First-principles data

| formula | case | theory | remark | O 1s BE shift, initial-state part (reference: O bonded to Mo in gas-phase MoO2Cl2) [eV] |
|---|---|---|---|---|
| bare InP (110) substrate | O atom (bonded to Mo, and to In of the surface; one of 2 alike) of intact adsorbed MoO2Cl2, coverage 0.68 per nm² | r²SCAN ΔSCF on r²SCAN+rVV10 geometries | not checked against measurements | -0.21 |